Simulation summary

* bare Ni(111), ordered monolayer of the phosphonic acid C8H19O3P (R-PO(OH)2 → RPO3* + H2, R = octyl), 3.85 molecules per nm², 1 per cell: r2SCAN+rVV10 on rev-vdW-DF2 geometries (remark: not checked against measurements; uncertain by about 0.2 μB) coating-induced spin moment change of the ferromagnetic slab 0.3 μB per molecule
* Co(0001) (clean surface), ordered monolayer of the thiol C12H26S (R-SH → RS* + ½ H2, R = dodecyl), 3.81 molecules/nm², 1 per cell: rev-vdW-DF2 (remark: not checked against measurements; uncertain by about 0.2 μB) coating-induced spin moment change of the ferromagnetic slab -0.5 μB per molecule